First-principles data

compound; space group; case; theory; remark; result
OH⁻-induced Ge–Ge cleavage of Ge(GeH3)(OH)2-GeH3 in water (cluster model for Ge); -; 3 further explicit waters, etchant at 1 mol/L, associative path; r2SCAN-D4/SMD//B3LYP-D4; "this method missed its lab check; ωB97M-V's barriers for Ge and SiGe are far above those from measured etch rates"; "Δ‡G at 25 °C (greatest increase from the reactants or any preceding local minimum) 56.6 kJ/mol; per-bond log10 TST rate (rate in s⁻¹) for 1 M etchant at T = 25 °C 2.9"
gas-phase dissociative ionization e⁻ + MeNH2 → NHMe + H⁺ + 2 e⁻; -; parent molecule: methylamine; ωB97M-V//ωB97X-D3(BJ); -; thermochemical threshold at 0 K 17.64 eV
zinc-blende AlAs; -; Mg_i; r2SCAN with HSE06 band edges; "a further charge may be stable; a lower state may be missing; the guest may have taken a host atom's site"; lowest stable charge state 0.00 e
amorphous 1:1:2 indium-gallium-zinc oxide; -; "O atom (neighbours Zn at 1.90 Å (which has 3 O), Zn at 1.98 Å (4 O), Zn at 2.00 Å (4 O), In at 2.24 Å (6 O); 2.55 Å from the defect) at an O vacancy (charge +2; the missing O was bonded to 2 In and 2 Zn; nearest metals Zn at 2.1 Å, In at 2.1 Å, In at 2.5 Å, Zn at 2.7 Å and Zn at 3.3 Å)"; r2SCAN ΔSCF; "not checked against measurements; a learned potential made the glass; without the cell's charged background, about 0.2 eV higher per unit of positive charge"; XPS chemical shift ΔEb of the O 1s level relative to its mean in the defect-free film 0.30 eV
pristine, atomically flat bcc Mo(100); -; primitive surface cell; DFT (r2SCAN); the bare face reconstructs in a wider cell; percentage change in the first interlayer spacing on relaxation -13.0 %
Ta_4 on bare Si(100)-p(2×2) featuring buckled surface dimers, no passivation; -; unreacted with the surface; HSE06+D3(BJ)//r2SCAN+rVV10; "the same calculation in r2SCAN+rVV10 missed its lab check; an atom lies within the surface; may include a change of the surface itself; the program warned about an electronic state; the flat form isn't level"; energy of the heaped or upright form less the flat-lying form 2.21 eV
hydroxylated monoclinic ZrO2(-111) facet bearing 4.5 bridging OH groups per square nanometer; -; "reaction [C4H9S]* + Ru(EtCp)2 → EtCp* + [C4H9S]Ru(EtCp)* (Ru(EtCp)2 = bis(ethylcyclopentadienyl)ruthenium) at a full inhibitor layer of butanethiol (bound by BuSH + OH* → C4H9S* + H2O; 3.0 per nm²), less one molecule per cell,, 1.33 nm² cell, gas at 10 Pa"; transition-state theory on rev-vdW-DF2//r2SCAN+rVV10; "not checked against measurements; from a constrained structure, not a true saddle; the product can fall back, so it assumes a further step that takes 1 s; the separated products may be too high; with estimated vibrations"; "log₁₀ of the net reaction rate per surface site (s⁻¹) at 150 °C, side reactions ignored -23.9; log₁₀ of the net reaction rate per surface site (s⁻¹) at 250 °C, side reactions ignored -22.2; log₁₀ of the net reaction rate per surface site (s⁻¹) at 350 °C, side reactions ignored -21.0"
bare W(110); -; "Cl atom (in Cl2Si; bonded to Si, and to W of the surface) of reacted Si2Cl6 (split into ClSi (on W), Cl2Si (on W) and 3 × Cl (on W)), coverage 0.88 per nm²"; RPBE ΔSCF on r2SCAN+rVV10 geometries; "not checked against measurements; other products may be lower"; Cl 2p3/2 CLS vs. Si-bonded Cl in gas-phase Si2Cl6 (WF of the adsorbate-free surface added) -3.03 eV
the aqueous cleavage of the W-O bond of WO2(OH)-OWO2OH (a cluster model of WO3) by HF; -; 3 further explicit waters, etchant at 1 mol/L, a path on which the metal first binds the new group; ωB97M-V/SMD//B3LYP-D4; "this method missed its lab check; in ωB97M-V/SMD it lies below a neighboring minimum, so is no barrier from that side; includes the metal's uptake of water; the metal may hold too few waters; forms with a further bridge, which can be much lower, were left out"; ΔG‡(TS1) vs. separated reactants (W–F formation, 25 °C) -15.1 kJ/mol
8-formula-unit cell of α-PbO2-phase TiO2 containing 1 Y and 1 Ta in place of Ti atoms; -; lowest arrangement found, stress-free; HSE06 on r2SCAN+rVV10 geometries; "the same calculation in r2SCAN+rVV10 missed its lab check; the α-PbO2-type cell is partly reconstructed; these methods wrongly put other TiO2 phases below rutile; the α-PbO2-type cell's phonons weren't tested"; E − E_rutile -43.5 meV per formula unit
hexagonal ZrB2 (zirconium boride); P6/mmm, #191; Ru_i; optB86b-vdW on r2SCAN geometries; "not checked against measurements; may not be converged with the cell's size; it pushes an atom of B off its site"; solution energy of Ru relative to bulk Ru 8.76 eV
a-Si3N4 with 4.3 NH2/nm² and 4.3 NH/nm²; -; "reaction N-H* + HfCl4 → N-HfCl3* + HCl at a full inhibitor layer of benzotriazole (bound by benzotriazole + NH2* → C6H4N3* + NH3; 3.4 per nm²), 1.16 nm² cell"; r2SCAN+rVV10; "not checked against measurements; from a constrained structure, not a true saddle; its edge-sharing tetrahedra may be unusually reactive; one patch of a glass that a learned potential made; the slab has a lower form"; "ΔE‡ relative to the separated reactants 1.31 eV; energy barrier with respect to the adsorbed state 1.97 eV; increase in TS energy caused by the inhibitor, relative to the uninhibited surface, each at its best site 2.60 eV"
α-quartz SiO2; P3221; B on Si's site next to P on Si's site, charge 0, C1 symmetry, local vibrational mode: the 4th highest of 6, mainly a stretch of O-P, in a phonon gap; DFT (r2SCAN); its lab check passed, but had no case like this; "harmonic frequency 1005 cm⁻¹; harmonic wavenumber after ¹⁶O → ¹⁸O isotopic substitution of one oxygen atom 1.58 Å from the defect's phosphorus 975 cm⁻¹"
ZnCl2* on Ru(0001); -; -; rev-vdW-DF2; "this method missed its lab check on binding energies; some starts fell apart, so it may be short-lived"; "G_ads (harmonic), 10 Pa, 200 °C -0.83 eV; G_ads (harmonic), 10 Pa, 300 °C -0.60 eV; G_ads (harmonic), 10 Pa, 400 °C -0.38 eV"
orthorhombic Ba-Ir-In compound BaIrIn2; Cmcm, #63; r2SCAN structure, axes a < c < b; HSE06 + Boltzmann transport with a constant mean free path; "the same calculation in r2SCAN missed its lab check; so anisotropic that a polycrystal's value can lie far from the mean"; "apparent carrier density 1/(e·abs(⟨RH⟩)) at 295 K 5.16 ×10²² cm⁻³; Hall mobility at 295 K divided by the mean free path in nm 0.585 cm2/V·s"
reduced-density amorphous InGaZnO4 (ρ = 5.53 g cm⁻³); -; "O atom (bonded to 1 In, 2 Ga and 1 Zn; 3.62 Å from the defect) at interstitial H (charge +1; as a hydroxyl; nearest metals In at 2.6 Å, Ga at 2.6 Å, In at 3.0 Å, Ga at 3.0 Å and Zn at 3.5 Å)"; LAK on r2SCAN geometries; "such values missed their lab check; a learned potential made the glass; includes a lasting rearrangement of the glass"; ¹⁷O quadrupolar coupling constant C_Q -3.22 MHz